Within PBEsol, Ta substituting for Ru at the Σ3 (112)[1-10] symmetric tilt grain boundary in CsCl-type RuAl (solute coverage 1.15 atoms/nm²) (remark: not checked against measurements) is found to have an E_seg (best site, relative to the matching site in bulk RuAl, negative if bound) of -0.74 eV.